First-principles data

PET-MAD-S 1.6 (machine-learned potential) gives hexagonal KScPo2 in P63/mmc (remark: without LO-TO splitting) a highest-frequency Γ mode without LO–TO splitting of 228 1/cm.

HSE06 predicts that tetragonal YNbGe in P4/nmm (remark: without LO-TO splitting) has a highest-frequency Γ mode without LO–TO splitting of 250 1/cm.